With SCAN, we obtain for niobium-germanium (Nb3Ge) (Pm-3m, cubic) a density of states within about 0.2 eV of the Fermi level of 0.858 states/eV per atom.
With revPBE, we obtain for TiNbGe2Si2 (F222, orthorhombic) (-1% uniaxial strain along [010]) a density of states within about 0.2 eV of the Fermi level of 0.267 states/eV per atom.
Calculations on a 2D sheet of SnSSe (on the lattice of WSSe) with r²SCAN yield a density of states within about 0.2 eV of the Fermi level of 0.597 states/eV per atom.
Calculations on Ca2TaSnO6 (P4/mmm, tetragonal) with PBEsol yield a density of states within about 0.2 eV of the Fermi level of 0.433 states/eV per atom.
With r²SCAN, we obtain for Cu4Al3 (C2/m, monoclinic) a density of states within about 0.2 eV of the Fermi level of 0.229 states/eV per atom.
Calculations on Mo2AlC MAX phase (P6_3/mmc, hexagonal) (at 3 GPa) with revPBE+SOC yield a density of states within about 0.2 eV of the Fermi level of 0.502 states/eV per atom.
Calculations on B2 YZn (Pm-3m) (-1% biaxial strain in the (111) plane) with r²SCAN yield a density of states within about 0.2 eV of the Fermi level of 0.922 states/eV per atom, a mean Fermi velocity of 3.714 10⁵ m/s, an energy relative to the unstrained cell of 2.090 meV/atom and a mean in-plane stress, positive in tension of -1.524 GPa.
Calculations on V2HfTa2C5 (Immm, orthorhombic) with r²SCAN (remark: doubtful: the k-mesh, or the interpolation on it, may be too coarse) yield a density of states within about 0.2 eV of the Fermi level of 0.359 states/eV per atom.
Calculations on LiAl3 (I4/mmm) with PBE yield a density of states within about 0.2 eV of the Fermi level of 0.345 states/eV per atom, a mean Fermi velocity of 10.68 10⁵ m/s, a shear modulus (Hill average) of 35.51 GPa, a Young's modulus (Hill average) of 89.56 GPa, an elastic constant C11 of 122.4 GPa and an elastic constant C12 of 26.33 GPa.
Calculations on silicon carbide (SiC) (Pm, monoclinic) with BLYP yield a density of states within about 0.2 eV of the Fermi level of 0.230 states/eV per atom.
Calculations on PdNi (Pm-3m, cubic) with rSCAN yield a density of states within about 0.2 eV of the Fermi level of 1.098 states/eV per atom, a mean Fermi velocity of 3.757 10⁵ m/s, a spin polarisation near the Fermi level of -80.16 % and a largest spin moment on one atom of 0.923 μB.
With MS2, we obtain for Pt2Mo-type VNi2 (Immm, orthorhombic) a density of states within about 0.2 eV of the Fermi level of 0.816 states/eV per atom and a mean Fermi velocity of 3.613 10⁵ m/s.
With PBEsol, we obtain for Nb2SiN (P4/mmm, tetragonal) (+2.25% shear strain between [110] and [001]) a density of states within about 0.2 eV of the Fermi level of 0.607 states/eV per atom, a mean Fermi velocity of 5.498 10⁵ m/s, an energy relative to the unstrained cell of 1.432 meV/atom and a shear stress of 1.516 GPa.
Calculations on K2Ge2CS (P3m1, trigonal) with r²SCAN yield a density of states within about 0.2 eV of the Fermi level of 0.653 states/eV per atom.
Calculations on HfTi3Al2C2 (P3m1) with r2SCAN+rVV10 yield a density of states within about 0.2 eV of the Fermi level of 0.329 states/eV per atom.
With PBE, we obtain for Zr3CN2 (P-3m1, trigonal) (+2.25% uniaxial strain along [1-100], other dimensions held) a density of states within about 0.2 eV of the Fermi level of 0.301 states/eV per atom.
Calculations on cubic perovskite BaMoO3 (Pm-3m) with PBEsol yield a density of states within about 0.2 eV of the Fermi level of 0.372 states/eV per atom.
With PBE, we obtain for nickel monosilicide (NiSi) (P6_3/mmc, hexagonal) (started as NiAs type) a density of states within about 0.2 eV of the Fermi level of 0.445 states/eV per atom, a mean Fermi velocity of 6.940 10⁵ m/s and an energy relative to the P213 structure of 2.52 meV/atom.
Calculations on PbC (R-3m) with r²SCAN yield a density of states within about 0.2 eV of the Fermi level of 0.328 states/eV per atom and a mean Fermi velocity of 7.965 10⁵ m/s.
With AM05, we obtain for FeNiB2 (Amm2) (-2% uniaxial strain along [010]) a density of states within about 0.2 eV of the Fermi level of 0.476 states/eV per atom, a mean Fermi velocity of 2.636 10⁵ m/s, a spin polarisation near the Fermi level of 3.24 % and a largest spin moment on one atom of 0.656 μB.
With PBE, we obtain for RuIr (P3m1, trigonal) a density of states within about 0.2 eV of the Fermi level of 0.876 states/eV per atom.
Calculations on Zr2TiPdSi4 (Pm, monoclinic) (+4.5% uniaxial strain along [001], other dimensions held) with AM05 yield a density of states within about 0.2 eV of the Fermi level of 0.433 states/eV per atom.
With r²SCAN, we obtain for CsCl-type CoFe (at 7.5 GPa) a density of states within about 0.2 eV of the Fermi level of 0.366 states/eV per atom, a spin polarisation near the Fermi level of -25.46 % and a largest spin moment on one atom of 3.045 μB. As measured, CoFe (CuZn type, Pm-3m) at ambient pressure has an ordered moment of 3 μB (for Fe, ordered state).
Calculations on selenium (Se) (Pbam, orthorhombic) with r2SCAN+D3(BJ) yield a density of states within about 0.2 eV of the Fermi level of 0.474 states/eV per atom.